Calculated properties

| formula | space group | functional | remark | result |
|---|---|---|---|---|
| TlInTe2(110) (I4/mcm) with an In(101) (I4/mmm) overlayer | - | r2SCAN+rVV10 with HSE06 band edges | this method failed a lab check: a barrier's change between two metals on one substrate | electron barrier 0.224 eV; hole barrier 0.689 eV |
| interface of InAs with Al0.3125Ga0.6875As0.0625Sb0.9375, coherently strained to (110)-oriented InAs | - | HSE06+SOC | - | electron barrier from the first layer into the second 1.15 eV; hole barrier from the first layer into the second -0.466 eV; calculated first layer's gap 0.300 eV; calculated second layer's gap 0.979 eV |
| vanadium chromium silicide VCrSi4 | P2 | r²SCAN | - | energy of formation -0.3 eV/atom |
| 2D heterostructure GeS/GaSe | - | r2SCAN+rVV10 with HSE06 band edges | - | electron barrier from the lower sheet into the upper 0.278 eV |
| InGaAs2(100) (P-4m2) [zincblende (110)]/ScAlN2(010) (Pmc2_1) [wurtzite (10-10)] heterointerface | - | r2SCAN+rVV10 with HSE06 band edges | - | valence offset (film less substrate) 1.77 eV; conduction offset (film less substrate) -1.88 eV |
| RbF(100) (Fm-3m) covered by CuAl2(101) (I4/mcm) | - | r2SCAN+rVV10 | - | shortest distance across 1.80 Å; interface dipole 3.68 eV |
| monolayer α-In2Se3 (octahedral In down) on W(111) | - | r2SCAN+rVV10 with HSE06 band edges | the sheet didn't stay whole; this method failed a lab check: a barrier's change between two contacts, against spectra | electron barrier -0.233 eV; hole barrier 1.77 eV |
| LaAlO3(110) (Pm-3m) covered by YAlO3(001) (Pnma) | - | r2SCAN+rVV10 | - | work of separation 3.92 J/m²; shortest distance across 1.87 Å; interface dipole 0.481 eV |
| BaHfN2(001) (P4/nmm) covered by KTaO3(110) (Pm-3m), coincidence cell 2 | - | r2SCAN+rVV10 | - | work of separation 0.545 J/m²; shortest distance across 2.73 Å; interface dipole 1.61 eV |
| ErAuSn(110) (F-43m)/YNiSb(110) (F-43m) heterointerface | - | r2SCAN+rVV10 with HSE06 band edges | 4f levels left out | valence offset (film less substrate) 0.537 eV; conduction offset (film less substrate) 0.163 eV |
| barium titanium niobium oxide BaTi2Nb2O6 | P4/mmm | r²SCAN | - | density 6.19 g/cm³; energy above competing phases 19 meV/atom; cohesive energy 6.61 eV/atom; states at Fermi level 0.16 per eV per atom |
| SiS2(100) (Ibam) covered by Mo2GaC(0001) (P6_3/mmc) | - | r2SCAN+rVV10 | - | shortest distance across 2.35 Å; interface dipole -0.538 eV |